Simulation summary

Within r²SCAN+SOC, iron platinum arsenide (FePt₅As) (P4/mmm, No. 123) is found to have an orbital moments (spins along b, Fe) of 0.044 μB and an orbital moments (spins along c, Fe) of 0.031 μB. Within r²SCAN+SOC, barium strontium rhodium oxide (Ba₂SrRhO₆) (Fm3̄m, No. 225) is found to have an orbital moments (spins along c, Rh) of 0.011 μB, an orbital moments (spins along c, O) of 0.006 μB, an orbital moments (spins along a, Rh) of 0.012 μB and an orbital moments (spins along a, O) of 0.006 μB.